Computed values

polar orthorhombic (Pca21) Hf0.25Zr0.75O2 with Y on 12.5% of the cation sites and compensating vacancies on 3.12% of the O sites, stress-free, one quasi-random Zr21Hf7Y4O62 cell / r²SCAN+rVV10 (remark: a more distorted form of the stress-free polar phase is lower) / effective coordination number of O: 3.4 / mean bond length of O: 2.148 Å
4H-SiC, copper dopant on a silicon site, 4H polytype, charge -2, spin 1/2, on the hexagonal site of Si, about Cs symmetry, nucleus: Cu with 4 C at 2.01 to 2.05 Å, part of the defect and with the most spin / PBEsol on HSE06 geometries (remark: transition-metal guests' couplings missed their lab check; much of the isotropic part may be the PAW potential's error; the orbital term is left out, and may be large) / isotropic ⁶³Cu hyperfine coupling a: -68.7 MHz
Ge–O bond cleavage in Ge(OH)2F-OGe(OH)3 (a cluster model of GeO2) by HF2⁻ in aqueous solution, explicit solvation by 3 further H2O, 1 mol dm⁻³ etchant, by an associative mechanism / ωB97M-V/C-PCM//B3LYP-D4 (remark: this method missed its lab check; in ωB97M-V/SMD it lies below a neighboring minimum, so is no barrier from that side) / Gibbs energy of the third transition state relative to the separated reactants (H transfer, 25 °C): -27.0 kJ/mol
MoP [P-6m2], WC-type structure, in tension along [10-10], other stresses relaxed / r2SCAN / shortest Mo-P distance (among the unstrained crystal's neighbours, at the highest stress): 2.48 Å / longest Mo-P distance (among the unstrained crystal's neighbours, at the highest stress): 2.62 Å
gaseous SeBr2 / PBE0-D3(BJ) / dipole moment: 0.64 D / HOMO energy: -6.85 eV / calculated HOMO-LUMO gap: 3.82 eV / zero-point energy: 4.3 kJ/mol / standard entropy at 298 K: 317 J/(mol K) / harmonic wavenumber of the strongest infrared band: 306 cm-1
TiSi [Pnma], suspended (010)-oriented film, 0.73 nm in thickness,, 4-monolayer film, J ∥ [001], 300 K / RPBE on rescaled r²SCAN geometries (remark: not checked against measurements; very sensitive to the Fermi level) / ballistic conductance per width: 2.56 G₀/nm / ballistic conductance per cross-sectional area: 0.270 ×10¹⁵ S/m² / ratio to the bulk's ballistic conductance per area: 1.15 / ratio to the bulk's conductivity (at the same constant relaxation time): 0.653
beta-Si3N4 [P63/m], zirconium dopant on a silicon site, charge -1, spin 1/2, about Cs symmetry, nucleus: Si with 4 N at 1.66 to 1.77 Å, 2.94 Å from the atom with the most spin / r²SCAN on HSE06 geometries (remark: the isotropic part lacks core polarization) / isotropic ²⁹Si hyperfine coupling a: -24.3 MHz / axial ²⁹Si hyperfine coupling b (A∥ = a + 2b): -0.87 MHz
alpha-Al2O3 [R-3c], beryllium dopant on an aluminum site, off-centre Be configuration, q = +3, n_def = 1 × 10^20 cm^-3, phonon–electron scattering omitted / HSE06 (partly with r²SCAN force constants) + T-matrix and Boltzmann transport (remark: the same calculation in r2SCAN missed its lab check on dopants that give free carriers; the defect's scattering is probably a little low) / mean phonon-defect scattering rate (2 THz): 1.7 ns⁻¹ / mean phonon-defect scattering rate (3 THz): 9.2 ns⁻¹ / mean phonon-defect scattering rate (4 THz): 39 ns⁻¹ / mean phonon-defect scattering rate (6 THz): 130 ns⁻¹ / mean phonon-defect scattering rate (8 THz): 200 ns⁻¹ / mean phonon-defect scattering rate (12 THz): 240 ns⁻¹
Lu2Ni12As7 [P-6], structure optimized with r2SCAN / HSE06 / ballistic conductance per area (across the (0001) plane): 0.428 ×10¹⁵ S/m² / ballistic conductance per area (across the (10-10) plane): 0.195 ×10¹⁵ S/m² / ballistic conductance per area (across the (11-20) plane): 0.197 ×10¹⁵ S/m² / ballistic conductance per area (across the (10-11) plane): 0.406 ×10¹⁵ S/m²
bare (0001) face of cobalt, reaction MoO2Cl2 → MoOCl2* + O*, 0.84 nm² surface unit cell, gas-phase pressure of 10 Pa / transition-state theory on rev-vdW-DF2//r²SCAN+rVV10 (remark: this method missed its lab check on sticking probabilities; with estimated vibrations) / log10 of the rate constant of the reaction from the adsorbed state in s⁻¹ (250 °C): 5.5
initially clean Cu(110) with 1.4 Cl atoms added per nm², recoil ejection of CuCl from the surface, kick along the outward normal to the group CuCl as a whole with ligands that it shared with its neighbours, which has 7 Cu-Cu and 1 Cl-Cu bonds to the surface and whose Cu lies 1.83 Å below the highest atom, 0.72 nm² cell at 0 K, one trajectory after a recoil of 4.452 eV / r²SCAN molecular dynamics / gain in potential energy (at 20.61 fs): 0.74 eV / gain in potential energy (at 37.28 fs): 1.48 eV / gain in potential energy (at 63.94 fs): 2.44 eV / gain in potential energy (at 90.71 fs): 3.07 eV / gain in potential energy (at 130.9 fs): 3.64 eV / gain in potential energy (at 184.48 fs): 3.86 eV
adsorbate-free Mo (110) facet, surface Mo atom (bonded to 10 Mo, and to F of the adsorbate; level with the adsorbate-free surface's top heavy atom; one of 3 alike) beside reacted CF2 (split into CF (on Mo) and F (on Mo)), adsorbate coverage of 0.89 per nm² / r²SCAN+rVV10 (remark: other products may be lower) / shortest bond length Mo-Mo: 2.67 Å / longest bond length Mo-Mo: 3.18 Å / bond length Mo-F (to the adsorbate): 2.29 Å